pristine β-Ga2O3(010), surface Ga atom (bonded to 3 O, and to F of the adsorbate; 0.1 Å below the adsorbate-free surface's top heavy atom) beside reacted SiF4 (split into F3Si (on Ga and O) and F (on Ga)), coverage 0.73 per nm²
functional: HSE06 ΔSCF on r²SCAN+rVV10 geometries
remark: its lab check passed, but had no case like this; the surface is metastable, as it has a lower form; other products may be lower
Ga 2p3/2 core-level shift with respect to the substrate line: 0.15 eV